r²SCAN predicts that an O atom (bonded to 2 In and 1 Ga; 3.24 Å from the defect) at an O vacancy holding one H (charge -1; as H on metal; the missing O was bonded to 2 In and 1 Zn; nearest metals In at 2.1 Å, In at 2.1 Å, Zn at 2.2 Å, Zn at 2.7 Å and Zn at 3.6 Å) in amorphous InGaZnO4 with a low mass density of 4.75 g cm⁻³ (remark: such values missed their lab check; a learned potential made the glass; metals trap two of the electrons, and in HSE06 such forms are almost never as stable as charge +1) has a quadrupole coupling C_Q of ¹⁷O of 5.95 MHz and a field-gradient asymmetry η of 0.47.